First-principles data

Compound; Space group; Functional; Unscreened free-carrier plasma energy ħω_p [eV]; Lowest principal unscreened plasma frequency [eV]; Energy of the lowest-lying plasmon [eV]; Plasmonic FOM (−Re ε/Im ε) at 633 nm; Solar absorptance of an opaque sample [%]; Light transmittance τv of a 10 nm layer [%]
orthorhombic Mg₆Ir₅In; #65; r²SCAN; 4.85; 3.92; 15.69; 0.58; 32; 26